Crystal, Symmetry, Case, Functional, Result
orthorhombic ordered In₀.₂₅Ga₀.₇₅P₀.₂₅Sb₀.₇₅, #25, -, r²SCAN, softest optical mode frequency at q = 0 (negative if unstable) 39.66 cm-1
rhombohedral Cr₃N₂, #166, uniaxial strain ∥ [11̄00]: -1.6%, MACE-MPA-0 (machine-learned potential), softest optical mode frequency at q = 0 (negative if unstable) 142.0 cm-1
orthorhombic In₇N₃As₃Sb, #44, -, GGA-PBEsol, softest optical mode frequency at q = 0 (negative if unstable) 24.16 cm-1
K2Li2SnTe4, Fmm2, "+3.6% biaxial strain in the (001) plane, other dimensions held", r²SCAN, softest optical mode frequency at q = 0 (negative if unstable) 44.39 cm-1; mean high-frequency relative permittivity 5.423; mean long-wavelength refractive index 2.329
InGa5Te3Se3, Cm, -2% uniaxial strain along [010], PET-OMAD-S+D3(BJ) (machine-learned potential), softest optical mode frequency at q = 0 (negative if unstable) 34.92 cm-1
rhombohedral Ga₂Al₂BAs₅, #160, "(101̄0)-plane biaxial strain: +1.5%, cell clamped out of plane", r²SCAN, softest optical mode frequency at q = 0 (negative if unstable) 48.43 cm-1
orthorhombic HfZr₂NbN₄, #47, -, SevenNet-l3i5 (machine-learned potential), softest optical mode frequency at q = 0 (negative if unstable) 91.56 cm-1
orthorhombic InScO₃, #74, -, HSE06, softest optical mode frequency at q = 0 (negative if unstable) 59.11 cm-1
trigonal Ti₃VC₂Ge₂, #156, -, MACE-MPA-0 (machine-learned potential), softest optical mode frequency at q = 0 (negative if unstable) 89.49 cm-1
tetragonal CuHf₂As₃, #115, -, r²SCAN, softest optical mode frequency at q = 0 (negative if unstable) 60.41 cm-1
c-Zr3N4, I-43d, +0.5% biaxial strain in the (110) plane, PET-OMat-S (machine-learned potential), softest optical mode frequency at q = 0 (negative if unstable) 116.9 cm-1
rhombohedral SnZnSe₂, #160, under 2 GPa, rVV10, softest optical mode frequency at q = 0 (negative if unstable) 34.96 cm-1
BeMgCd2Te4, P-42m, "+1.6% biaxial strain in the (001) plane, other dimensions held", GGA-PBEsol, softest optical mode frequency at q = 0 (negative if unstable) 39.02 cm-1; mean high-frequency relative permittivity 7.719; mean long-wavelength refractive index 2.778
monoclinic BaCdB₂O₅, #5, -, r2SCAN+D3(BJ), softest optical mode frequency at q = 0 (negative if unstable) 46.06 cm-1; mean high-frequency relative permittivity 3.037; mean long-wavelength refractive index 1.743
trigonal ZnSc₂GeO₆, #164, -, r2SCAN+D3(BJ), softest optical mode frequency at q = 0 (negative if unstable) 28.86 cm-1
tetragonal LaAgIn₃, #107, -, GGA-PBEsol, softest optical mode frequency at q = 0 (negative if unstable) 44.24 cm-1; phonon-induced electrical resistivity parallel to the basal plane at room temperature 19.21 μΩ cm; phonon-induced electrical resistivity in the c direction at room temperature 77.61 μΩ cm; EPC constant λ 0.258; electron mean free path (EMFP) at room temperature 13.24 nm
rhombohedral ordered Sn₀.₃Si₀.₇, #160, -, GFN1-xTB (tight binding), softest optical mode frequency at q = 0 (negative if unstable) 27.70 cm-1
tetragonal Ti₃Pt₄, #139, "uniaxial strain ∥ [100]: +1.6%, transverse dimensions constant", r²SCAN, softest optical mode frequency at q = 0 (negative if unstable) 60.05 cm-1
tetragonal ordered Sn₀.₁₂₅Si₀.₈₇₅, #115, "(001) biaxial strain, ε = -1.2%", GGA-PBEsol, "softest optical mode frequency at q = 0 (negative if unstable) 69.65 cm-1; average lattice thermal conductivity at room temperature 34.45 W/(m·K); lattice thermal conductivity perpendicular to the c axis at room temperature 40.82 W/(m·K); lattice thermal conductivity κL along c at room temperature 21.70 W/(m·K); mean phonon thermal conductivity κph at room temperature, excluding phonon-isotope scattering 37.04 W/(m·K)"
chalcopyrite ZnGeSb₂, #122, "(001) biaxial strain, ε = +3%", LDA, softest optical mode frequency at q = 0 (negative if unstable) 53.19 cm-1
tetragonal CaNiAgSi₂, #119, using the CaNiCuSi₂ cell parameters, GGA-PBEsol, softest optical mode frequency at q = 0 (negative if unstable) 128.3 cm-1
hexagonal BaZnGe, #194, "(0001) biaxial strain, ε = +2.4%", HSE06, softest optical mode frequency at q = 0 (negative if unstable) 64.28 cm-1
orthorhombic ordered Ga₀.₂₅Sc₀.₂₅In₀.₅N, #65, -, r²SCAN, softest optical mode frequency at q = 0 (negative if unstable) -54.75 cm-1
cubic boron monophosphide, -, [110]–[001] shear strain: +1.5%, HSE06, softest optical mode frequency at q = 0 (negative if unstable) 834.3 cm-1